DFT results

ZrTiFe2Ir2Al2 [P-4m2], neutral vacancy on the iridium sublattice (V_Ir), supercell of 32 atoms; r²SCAN; calculated widest gap near the Fermi level: 0.413 eV
Al3BAs3P [Cm]; r²SCAN; electron effective mass: 0.38 electron masses
ordered Sc0.2Al0.8N [I-4m2], erbium-on-scandium substitution (Er_Sc), 1 of 5 replaced; r²SCAN; net spin moment of the cell: 3 μB; largest spin moment on one atom: 2.938 μB
LaPtSiGe [Amm2]; r²SCAN; transverse speed of sound in a polycrystal: 2.530 km/s; elastic Debye temperature: 307.3 K